Calculated properties

When NbTa3N4O4 (#8) (-3% biaxial (100) strain at constant perpendicular cell length) is calculated with GLLB-SC, the hole mass (harmonic mean over directions) is 1.219 m_e.